V₂Tm₂O₇ pyrochlore / r2SCAN+U / TC (4f magnetic moments excluded): 60 K / magnetic ordering temperature in the mean-field approximation with 4f moments omitted: 87 K / Weiss constant θ without 4f-electron moments: 87 K / spin wave (SW) bandwidth WSW: 60 meV / magnon stiffness: 105 meV Å² / micromagnetic exchange stiffness: 0.69 pJ/m
hexagonal IrFe₃Ti₂ (P6₃/mmc) / r²SCAN / worst-axis ρ0λ: 22.4 ×10⁻¹⁶ Ω m² / spin polarization of the current: 23 %
rhombohedral FeCu₃Na₄O₈ (R-3m) / HSE06 / computed band-gap energy: 2.02 eV
monoclinic PtNi₈As₂ (Cm) / r²SCAN / Ni 3d projected DOS at the Fermi level (states/eV per Ni atom): 0.86 / Pt 5d projected DOS at the Fermi level (states/eV per Pt atom): 1.05 / As 4s projected DOS at the Fermi level (states/eV per As atom): 0.076 / As 4p projected DOS at the Fermi level (states/eV per As atom): 0.25